Neutral V_Al (6-fold site) in Ag1 Al5 S8 (F-43m, cubic) (simulation box of 28 atoms) was studied in GGA-PBE, where its mean radial displacement of the defect's first coordination shell (positive outward) equals 0.032 angstrom and its largest displacement of a host atom equals 0.181 angstrom.
Within GGA-PBEsol, neutral V_Cu in Ba2 Cu2 La1 O7 Tl1 (Pmm2, orthorhombic) (simulation box of 26 atoms) is found to have a mean radial displacement of the defect's first coordination shell (positive outward) of 0.130 angstrom and a largest displacement of a host atom of 0.188 angstrom.
Within PBE+D3(BJ), neutral V_Te (site 2 of 3) in Ga8 S2 Se3 Te3 (Pm, monoclinic) (simulation box of 32 atoms) is found to have a mean radial displacement of the defect's first coordination shell (positive outward) of -0.108 angstrom and a largest displacement of a host atom of 0.689 angstrom.
Within GGA-PBEsol, neutral Sb_Sc in La1 Sb1 Sc1 (I4/mmm, tetragonal) (simulation box of 30 atoms) is found to have a mean radial displacement of the defect's first coordination shell (positive outward) of -0.014 angstrom and a largest displacement of a host atom of 0.305 angstrom.
A neutral As vacancy in Al2PAs (P3m1) (under +1.2% of biaxial strain in the (0001) plane, 36-atom cell) was studied in GGA-PBE, where its mean radial displacement of the defect's first coordination shell (positive outward) equals -0.191 angstrom and its largest displacement of a host atom equals 0.291 angstrom.
Within GGA-PBEsol, neutral V_O (site 1 of 3) in ordered Sn0.75Ge0.25O2 (Cmmm, orthorhombic) (simulation box of 48 atoms) is found to have a mean radial displacement of the defect's first coordination shell (positive outward) of -0.088 angstrom and a largest displacement of a host atom of 0.152 angstrom.
Within DFT-LDA, neutral V_Sn (next to 4 Sn) in ordered Si0.5Sn0.5 (P3m1, trigonal) (simulation box of 24 atoms) is found to have a mean radial displacement of the defect's first coordination shell (positive outward) of -0.555 angstrom and a largest displacement of a host atom of 0.607 angstrom.
Neutral V_O (next to 1 Ge and 2 Ti) in Ge1 O4 Ti1 (Cmmm, orthorhombic) (simulation box of 24 atoms) was studied in GGA-PBE, where its mean radial displacement of the defect's first coordination shell (positive outward) equals -0.145 angstrom and its largest displacement of a host atom equals 0.702 angstrom.
Within r2SCAN meta-GGA, neutral V_Zr in D019 ZrNi3 (simulation box of 24 atoms) is found to have a mean radial displacement of the defect's first coordination shell (positive outward) of -0.074 angstrom and a largest displacement of a host atom of 0.081 angstrom.
Within GGA-PBEsol, neutral V_Al (next to 7 Al and 5 Cu) in Al3 Cu2 (Immm, orthorhombic) (simulation box of 35 atoms) is found to have a mean radial displacement of the defect's first coordination shell (positive outward) of -0.055 angstrom and a largest displacement of a host atom of 0.261 angstrom.
Neutral V_N (site 3 of 4) in N3 Nb1 Ti2 (P-1, triclinic) (simulation box of 24 atoms) was studied in DFT-LDA, where its mean radial displacement of the defect's first coordination shell (positive outward) equals 0.052 angstrom and its largest displacement of a host atom equals 0.081 angstrom.
Within GGA-PBEsol, neutral V_Ge (site 1 of 4) in ordered Ge0.7Si0.3 (Cm, monoclinic) (simulation box of 30 atoms) is found to have a mean radial displacement of the defect's first coordination shell (positive outward) of -0.615 angstrom and a largest displacement of a host atom of 2.223 angstrom.